Within r²SCAN, K2NaBiO4 (space group P2/c) is found to have a calculated least direct gap of 1.70 eV.
K3Rh6Ge2Sb4 (space group I4/mmm) was studied in r2SCAN+rVV10, where its formation energy equals -0.53 eV per atom.
Within GGA-PBE, TiMnCo4Si2 (space group P4/mmm) is found to have a formation energy of -0.54 eV per atom.
Within r²SCAN, Ca2FeN2 (space group C2/m) is found to have a magnetisation of 0.00 T and a lead of parallel spins over the best other order of -344 meV per magnetic atom.
Hf9Os4Si (space group P6_3/mmc) was studied in r²SCAN, where its volume equals 19.2 Å³ per atom.
RbMoF3 (space group I4/mmm) was studied in GGA-PBE, where its formation energy equals -1.89 eV per atom.
Within GGA-PBE, LiMg2Ag (space group Fm-3m) is found to have a density of 3.63 g/cm³, an energy above competing phases of -52 meV/atom, a cohesive energy of 2.00 eV/atom and a states at Fermi level of 0.35 per eV per atom.
Within HSE06, CsLi2TaS4 (space group Ama2) is found to have a calculated band gap of 3.73 eV.
Ca4Fe4O11 (space group Pm) was studied in r²SCAN, where its largest atomic moment equals 3.67 μB, its magnetisation equals 0.00 T and its lead of parallel spins over the best other order equals -179.2 meV per magnetic atom.
Within r²SCAN, MgTcGe4 (space group I4/mcm) is found to have a formation energy of -0.10 eV per atom.
Within r2SCAN+rVV10, CsRbCr2Br6 (space group Pc) is found to have a density of 4.30 g/cm³ and a cohesive energy of 3.23 eV/atom.
Li2SrCaH6 (space group P4/mmm) was studied in DD-RSH-CAM with spin-orbit coupling, where its calculated excess of the least direct gap over the band gap by DD-RSH-CAM equals 1.67 eV.
Within r2SCAN+U, Cs6V2Br5F7 (space group P4mm) is found to have a largest atomic moment of 1.50 μB, a magnetisation of 0.00 T and a lead of parallel spins over the best other order of -14 meV per magnetic atom.
Within r2SCAN+rVV10, Hf5Au3B (space group P6_3/mcm) is found to have a formation energy of -0.58 eV per atom.
Within r²SCAN, Mn3BiN (space group P-4m2) is found to have a volume of 15.7 Å³ per atom.
HfZrFe4 (space group F-43m) was studied in r²SCAN, where its volume equals 14.7 Å³ per atom.